Calculated properties

Q: What does r2SCAN+rVV10 give for the (01-12) surface of In2ZrSe2 in P-3m1?
A: The work function is 4.35 eV.

Q: What does r2SCAN+U give for the (121) surface plane of orthorhombic LuFeO₃ in Pnma, orthorhombic?
A: The ionization energy is 6.19 eV.

Task: estimate the HSE06+D3 result for Ca3Sn2GeTe6 in P-3m1.
Answer: formation energy -1.01 eV per atom

Q: What does r2SCAN give for LaY(BO₃)₂ in Pmc2₁, orthorhombic?
A: The volume is 11.9 Å³ per atom.

Task: estimate the r2SCAN result for Ca₂Ir₂Al in C2/c, monoclinic.
Answer: formation energy -0.68 eV per atom

Q: What does r2SCAN give for the (011̄2) surface plane of Ca₄NiO₆ in R3̄c, rhombohedral (no spin)?
A: The surface energy is 1.41 J/m².

Q: What does r2SCAN+U give for Ca3VO4 in Cmmm?
A: The density is 3.85 g/cm³ and the energy above competing phases is 41 meV/atom.

Task: estimate the HSE06 result for Ba3Al2Te6 in R-3c.
Answer: formation energy -1.31 eV per atom